monoclinic Ce3ThPu2N6 in C2/m, #12 | r²SCAN | magnetic moment per atom: 0.00 μB/atom
monoclinic Pd5Si in C2/m, #12 | r²SCAN | plasma frequency ωp: 5.41 eV | √⟨v_F²⟩: 5.52 ×10⁵ m/s | ρλ: 10.1 ×10⁻¹⁶ Ω m² | smallest principal plasma frequency: 4.83 eV | highest plasma frequency ωp in any direction: 5.75 eV | ρλ product along the best axis: 8.24 ×10⁻¹⁶ Ω m²
hexagonal Ti2PtAgAl2 in P-6m2, #187 | r²SCAN (remark: metallic, and in good metals electrons carry most of the heat) | K/G: 2.25 | compressional wave velocity: 5.40 km/s | shear sound velocity: 2.85 km/s | Debye velocity: 3.19 km/s | Debye temperature θD: 377 K | minimum lattice thermal conductivity: 0.97 W m⁻¹ K⁻¹
K2NbBr6 in I4/mmm | r2SCAN+rVV10 | effective density of states in the valence band at 300 K: 1.4e+20 per cm³ | separation of the two highest valence bands in the VBM spin channel: 1.57 eV | energy separation between the spin-up and spin-down valence-band maxima: 1.67 eV